Calculated properties

Formula & System & Theory & Remark & Vertical detachment energy of the anion [eV] \\
\hline
gaseous AlCl2(iPr-amd) & name: dichloro(N,N'-diisopropylacetamidinato)aluminium & PBE0-D3(BJ)//ωB97X-D3(BJ) & not checked against measurements; the ion is at best metastable & 1.21 \\
gaseous Ta(NtBu)Br & name: bromo(tert-butylimido)tantalum & CCSD(T)//ωB97X-D3(BJ) & not checked against measurements & 1.99 \\